Simulation summary

We ran DFT-r2SCAN on a (100) film of RhAs (film thickness ~11 Å) and found that its work function is 4.99 eV. We ran DFT-PBEsol on the (10-10) TiPdSi surface in P-62m, #189 (9.2 Å thick layer) and found that its work function is 4.54 eV. We ran DFT-HSE06 on the (110) La3RhSe2 surface in I4/mmm, #139 (12.1 Å thick layer) and found that its work function is 2.71 eV. We ran TM on the (10-10) Sr2Ni3 surface in P-3m1, #164 (7.0 Å thick layer) and found that its work function is 2.98 eV. We ran DFT-HSE06 on the (001) surface of Ta3Ga2N in P4132 (3.5 Å film) and found that its work function is 3.93 eV. We ran DFT-PBEsol on the (110) L10 CoNi surface (5.1 Å thick layer) and found that its work function is 4.91 eV. We ran DFT-PBEsol on the (11-20) Ti6Ta2Mo surface in P-3, #147 (3.9 Å thick layer) and found that its work function is 4.05 eV. When the (100) Ni2AgSn surface in Ama2, #40 (6.6 Å thick layer) is calculated with r2SCAN+SOC, the work function is 4.57 eV. When the (11-20) surface of Sr2LaTe3 in P-3m1 (9.2 Å film) is calculated with r2SCAN+SOC, the work function is 2.68 eV. When the (110) VMnAl2 surface in F-43m, #216 (8.3 Å thick layer) is calculated with DFT-HSE06 (remark: doubtful), the work function is 4.36 eV. When the (110) TiW2Mn surface in F-43m, #216 (6.5 Å thick layer) is calculated with optB86b-vdW, the work function is 4.88 eV. When a (110) film of MnAu8Cu2 (film thickness ~8 Å, plane indexed on the ordered lattice, Pd replacing the outermost Au atoms) is calculated with DFT-HSE06, the work function is 4.61 eV. We ran vdW-DF2 on the (11-20) MoGeO2 surface in R-3m, #166 (8.4 Å thick layer) and found that its work function is 4.14 eV. We ran DFT-PBEsol on the (10-10) surface of PdF3 in P321 (15.6 Å film) and found that its work function is 7.95 eV. We ran MS1 on the (10-10) Sc4Pd2AuGa surface in R-3m, #166 (6.7 Å thick layer) and found that its work function is 3.37 eV. We ran BEEF-vdW on the (110) Pd8In surface in I4/mmm, #139 (5.9 Å thick layer) and found that its work function is 5.16 eV. We ran DFT-PBEsol on the (10-10) ZrAuIn surface in P-62m, #189 (6.2 Å thick layer) and found that its work function is 4.06 eV. We ran SG4 on the (110) InSnBi surface in F-43m, #216 (12.9 Å thick layer) and found that its work function is 4.04 eV. We ran DFT-HSE06 on a (110) film of TiRu2Ni3Al4 (about 8 Å thick, with Ag for the outermost Al) and found that its work function is 4.56 eV. We ran DFT-r2SCAN on the (010) HfZr2N surface in Immm, #71 (4.4 Å thick layer) and found that its work function is 3.27 eV. When the (100) ZrCd surface in P4/nmm, #129 (9.2 Å thick layer) is calculated with r2SCAN+SOC, the work function is 3.47 eV. When a (001) film of Co2PtNi2 (about 8 Å thick ({110} on the underlying tetragonal axes)) is calculated with DFT-PBEsol, the work function is 4.33 eV. We ran DFT-PBEsol on the (11-20) AuSnBi surface in P3m1, #156 (8.4 Å thick layer) and found that its work function is 4.30 eV. When the (110) surface of USb in Pm-3m (13.0 Å film) is calculated with PBEsol+SOC, the work function is 3.85 eV.